Calculated properties

Calculations on Sc6 Sn1 Zn5 (space group Cmmm) with PBEsol yield a lowest optical phonon at the zone centre (negative if imaginary) of 44.30 cm⁻¹.